Computed values

Zn₃Au₉La [P-1, #2], neutral Zn-on-Au antisite defect (12-fold site), supercell size: 26 atoms, reference: pure elements / hybrid DFT (HSE06) (remark: doubtful: it includes the strain energy of another functional's geometry) / formation energy -0.1 eV